DFT results

At the HSE06 level, HfSnO4 in I-4m2, #119 shows a calculated widest gap near the Fermi level of 4.899 eV and a calculated gap between filled and empty levels of 4.899 eV. According to SG4, Ba substituting for Sr in SrGa2Te4 in Cccm (1 in 4) (remark: doubtful: it includes the strain energy of another functional's geometry) has a substitution energy of -0.28 eV. According to r2SCAN, MgYIr4 in F-43m has a density of states within about 0.4 eV of the Fermi level of 0.767 states/eV per atom. At the HSE06 level, double perovskite CaHe2ZrF6(110) (9.0 Å film) shows a mean distance to the nearest neighbour of 2.246 Å, a distance between the film's outermost nuclei of 9.258 Å and a shortest distance between two atoms of 1.914 Å. According to PET-MAD-S 1.6 (machine-learned potential), substitutional Se on the Sb site (Se_Sb) (site 6 of 8) in ordered In0.75Ga0.25Sb in Cm, #8 (1 in 24) has a substitution energy of -0.51 eV. At the PBEsol level, a neutral Mg interstitial (Mg_i) in Sr2MgIr4Sb3 in P-4m2, #115 (30-atom cell) shows a density of states within about 0.4 eV of the Fermi level of 0.454 states/eV per atom. According to r2SCAN, the neutral Mg vacancy (V_Mg) (site 2 of 2) in Mg2CdTeO6 in R3, #146 (40-atom cell, from the pure elements) has a formation energy of 9.59 eV. At the PBEsol level, ordered Li2Zr0.5Ti0.5O3 in C2, #5 shows an electron effective mass of 0.99 m_e. According to PBEsol, substitutional Cu on the Zn site (Cu_Zn) in Mg5AgZn2 in Fmmm, #69 (1 in 8) has a density of states within about 0.4 eV of the Fermi level of 0.317 states/eV per atom. At the EV93 level, the (110) surface of Hf2MnRh in Fm-3m (11.2 Å film) shows a density of states within about 0.2 eV of the Fermi level of 0.641 states/eV per atom, a spin polarisation near the Fermi level of -35.56 % and a largest spin moment on one atom of 2.754 μB. At the HSE06 level, the neutral Ge vacancy (V_Ge) (site 1 of 3) in BaSi2-type strontium digermanide (24-atom cell) shows a mean outward shift of the defect site's first shell of neighbours of 0.031 Å and a largest shift of a host atom of 0.296 Å. At the optPBE-vdW level, a (110) slab of BaCaZn (about 11 Å thick, with Eu for the outermost Ba) shows a calculated band gap of 0.00 eV.